| Formula | Space group | System | Theory | Remark | Result |
|---|---|---|---|---|---|
| La₂Cr₂Si₂C | I4/mmm | - | r2SCAN+rVV10 | - | magnetic polarization J 0.19 T; spin polarisation P(E_F) -41 % |
| Ag₂InAlSe₄ | I-4 | erbium substitutional on silver, 2a site (0, 0, 0), most favorable growth conditions for the defect | r2SCAN+rVV10 with HSE06 band edges | further charges may be stable | formation energy in the +2 charge state with the Fermi level at the valence band maximum 0.06 eV; formation energy in the 0 charge state with the Fermi level at the valence band maximum 2.80 eV |
| Ca(H₂PO₄)₂·H₂O | P-1 | - | r2SCAN+rVV10 | - | energy per unit area required to peel a layer from the bulk 51.4 meV Å⁻²; E_exf per atom 45 meV per atom; exfoliation energy E_exf with the layer frozen at its bulk geometry 85.8 meV Å⁻²; depth of the monolayer valence band maximum below the vacuum level 6.95 eV |
| Sr2TmReO6 | Fm-3m | (331) surface, ending in 2 O (out of SrO3) over SrO (out of SrO3) and Re | r2SCAN | - | work function Φ 3.1 eV |
| LaAs₂ | Cc | carbon substitutional on arsenic, 4a site (0.2, 0.38, 0.1), most favorable growth conditions for the defect | r2SCAN with HSE06 band edges | - | formation energy in the -1 charge state with the Fermi level at the valence band maximum 4.33 eV |
| Te | R-3 | copper interstitial, in the growth regime where the defect forms most readily | r2SCAN+rVV10 with HSE06 band edges | further charges may be stable | defect formation energy at mid-gap 0.66 eV |
| Bi₄Te₅Se | C2/m | (001) face, top layer a half layer of Te, then Te and Bi | r2SCAN+rVV10 | - | scalar surface stress ½ Tr f (positive if tensile) 0.1 N/m |
| Ba₂YInSe₅ | Cmc2₁ | (010) face, top layer Se, then InSe, from the bulk band edges | HSE06 | - | ionization potential (IP) 6.3 eV |
| La6P5F | C2/m | (001) surface, ending in half a plane of P2F over 3 La | r2SCAN+rVV10 | - | work function Φ 3.9 eV |
| Ba₃Nb₁₆O₂₃ | Cmmm | - | r2SCAN | - | minimum niobium–oxygen bond distance d_min 2.05 angstrom; minimum barium–oxygen bond distance d_min 2.88 angstrom |
| Mn₂VAl | Fm-3m | (111) face, top layer Mn, then Al | r2SCAN | - | work function Φ 3.4 eV |
| diopside-type CaMgGe₂O₆ | - | manganese substitutional on magnesium | r2SCAN with HSE06 band edges | - | trap level E_t − E_v (+2/+1) 1.81 eV; trap depth E_c − E_t (+2/+1) 3.36 eV; trap level E_t − E_v (+1/0) 2.87 eV; trap depth E_c − E_t (+1/0) 2.30 eV |